{"compound": "GdTlSe2", "space_group": "R-3m", "method": "HLE17", "remark": "doubtful", "largest spin moment on one atom [μB]": 6.544}
{"compound": "Mg1 Ni1 O7 P2", "space_group": "C2", "method": "DFT (r2SCAN)", "largest spin moment on one atom [μB]": 1.732}
{"compound": "As1 Ce1 Ni1", "space_group": "P-6m2", "method": "PBEsol+SOC", "largest spin moment on one atom [μB]": 0.433, "largest orbital moment on one atom, in size [μB]": 0.244}
{"compound": "Mo2 Te8 V1 W1", "space_group": "P-6m2", "method": "TM", "remark": "doubtful: the moment doesn't fit the electron count, so bands are partly filled on this k-mesh", "largest spin moment on one atom [μB]": 0.970}